Calculated properties

Within r2SCAN with independent particles and HSE06's gap, at 589 nm, celestine (SrSO4) (at the r²SCAN equilibrium geometry) is found to have a refractive index of 1.66 and a birefringence of 0.0204. When it is measured, the refractive index is 1.622 (celestine) and the size of the birefringence is 0.009 (celestite, single crystal, at 589 nm). Within HSE06, α-Sc is found to have a Debye temperature of 419 K. When Sc (P63/mmc) is measured, the Debye temperature is 359 K (low temperature).